OsSiS (space group Pmn2_1)
functional: DD-r²SCANH with spin-orbit coupling
energy by which the lowest direct gap exceeds the band gap with the DD-r2SCANH functional: 0.26 eV

AlN
functional: DD-r²SCANH
energy by which the lowest direct gap exceeds the band gap with the DD-r2SCANH functional: 0.00 eV

PbGaF7 (space group C2/m)
functional: DD-r²SCANH with spin-orbit coupling
energy by which the lowest direct gap exceeds the band gap with the DD-r2SCANH functional: 0.00 eV

PdAl2Se3 (space group Cc)
functional: DD-r²SCANH with spin-orbit coupling
energy by which the lowest direct gap exceeds the band gap with the DD-r2SCANH functional: 0.29 eV

beta-HfNBr
functional: DD-r²SCANH with spin-orbit coupling
energy by which the lowest direct gap exceeds the band gap with the DD-r2SCANH functional: 0.73 eV

rutile-type SiO2
functional: DD-r²SCANH
energy by which the lowest direct gap exceeds the band gap with the DD-r2SCANH functional: 0.00 eV

BaCu2SnS4 (space group P3_121)
functional: DD-r²SCANH with spin-orbit coupling
energy by which the lowest direct gap exceeds the band gap with the DD-r2SCANH functional: 0.01 eV

ZnO
functional: DD-r²SCANH with spin-orbit coupling
energy by which the lowest direct gap exceeds the band gap with the DD-r2SCANH functional: 0.00 eV